| Formula | Space group | Case | Functional | Remark | Axial ¹⁹⁵Pt hyperfine coupling b (A∥ = a + 2b) [MHz] |
|---|---|---|---|---|---|
| diamond cubic Si | Fd-3m, No. 227 | defect pair of a substitutional Pt impurity and a substitutional N impurity, charge 0, spin 1/2, about C1 symmetry, nucleus: Pt with 3 Si at 2.33 to 2.37 Å and 1 N at 2.48 Å, part of the defect and with the most spin | r²SCAN on HSE06 geometries | transition-metal guests' couplings missed their lab check; this charge is never the stable one; the orbital term is left out, and may be large; in a test radical the isotropic part was over 25% off the all-electron value | 258 |
| GaInO<sub>4</sub>Zn | P2/m, No. 10 | substitutional Pt impurity at the Ga site, Ga and Zn ordered in rows, charge 0, spin 1/2, about Cs symmetry, nucleus: Pt with 5 O at 2.02 to 2.18 Å, part of the defect and with the most spin | HSE | transition-metal guests' couplings missed their lab check; the orbital term is left out, and may be large | 244 |
| beta-Si3N4 | P63/m | interstitial Pt, charge -1, spin 1/2, about C3h symmetry, nucleus: Pt with 9 N at 2.55 to 2.93 Å and 3 Si at 2.58 Å, part of the defect and with the most spin | HSE | transition-metal guests' couplings missed their lab check; this charge is never the stable one; the orbital term is left out, and may be large | 17.7 |